Simulation summary

[PBEsol+SOC] Cr2TeO6, (001) thin film, t ≈ 9 Å, outermost O atoms replaced with S: highest spin magnetic moment among all atomic sites = 2.688 Bohr magnetons, largest orbital moment magnitude on any atom = 0.037 Bohr magnetons
[HSE06] (11-20)-oriented BaIrPdO6 surface (P312), d_slab = 7.8 Å: highest spin magnetic moment among all atomic sites = 0.727 Bohr magnetons
[HSE12s] NbVSe4 (C2/m): highest spin magnetic moment among all atomic sites = 1.893 Bohr magnetons
[HSE06] Cu4NiSi2S7 (P1): highest spin magnetic moment among all atomic sites = 1.456 Bohr magnetons
[HSE06] (11-20)-oriented CsFeGaF6 surface (P312), d_slab = 5.4 Å (remark: doubtful: the result may have an error that comes from the set-up or the analysis): highest spin magnetic moment among all atomic sites = 3.439 Bohr magnetons
[HSE06] (101)-oriented BaGd2PdO5 surface (P4/mbm), d_slab = 8.7 Å: highest spin magnetic moment among all atomic sites = 6.928 Bohr magnetons
[HSE06] Rh2Pd13 (P-1) (remark: doubtful): highest spin magnetic moment among all atomic sites = 1.630 Bohr magnetons
[LDA] PbFCl-type GdOCl: highest spin magnetic moment among all atomic sites = 6.856 Bohr magnetons
[HSEsol] (010)-oriented SrI2-type EuI2 surface, d_slab = 14.8 Å: highest spin magnetic moment among all atomic sites = 6.978 Bohr magnetons
[PBEsol] RuI3, isolated sheet (remark: doubtful: the moment doesn't fit the electron count, so bands are partly filled on this k-mesh): highest spin magnetic moment among all atomic sites = 0.448 Bohr magnetons
[HSE06] Cs2InCrI6 (Fm-3m), (110) surface, 16.6 Å film (remark: not the ground state): highest spin magnetic moment among all atomic sites = 3.376 Bohr magnetons
[r2SCAN] Rb4RhO5 (I4): highest spin magnetic moment among all atomic sites = 1.250 Bohr magnetons